TaNbP2 in Pc by DFT (PBEsol) => lattice constant a 4.690 Å, lattice constant b 4.690 Å, lattice constant c 6.113 Å, density 8.981 g/cm³, mean distance to the nearest neighbour 2.513 Å, β of the conventional cell 112.6 °
Mg3SeTe2 in I-4m2, Mn(Mg) defect (next to 2 Se and 2 Te), doped with 6.67% manganese by DFT (r2SCAN) => lattice constant a 4.450 Å, lattice constant c 18.74 Å, mean distance from the doped site to its 4 nearest neighbours 2.662 Å, change in volume per atom -0.318 %
CdHfAs2O8 in I-4m2, Ge(As) defect (site 1 of 2), 1 in every 6 substituted by DFT (PBEsol) => lattice constant a 6.880 Å, lattice constant c 6.217 Å, mean distance from the doped site to its 4 nearest neighbours 1.762 Å, change in volume per atom -0.107 %
Pb3O4 in P42/mbc by DFT (PBEsol) => lattice constant a 8.824 Å, lattice constant c 6.659 Å [measured: a = 8.815, c = 6.565 Å (minium, 298 K, X-ray diffraction)]